Calculated properties

| formula | case | method | remark | quadrupole coupling C_Q of ¹⁷O [MHz] |
|---|---|---|---|---|
| low-density amorphous structure of InGaZnO4 at 5.53 grams per cubic centimetre | O atom (bonded to 3 In and 1 Zn; 3.78 Å from the defect) at an O vacancy (charge +2; the missing O was bonded to 3 In and 1 Zn; nearest metals In at 2.2 Å, In at 2.4 Å, In at 2.8 Å, In at 3.3 Å and Zn at 3.5 Å) | HSE06 on r2SCAN geometries | such values missed their lab check; a learned potential made the glass; includes a lasting rearrangement of the glass | 2.70 |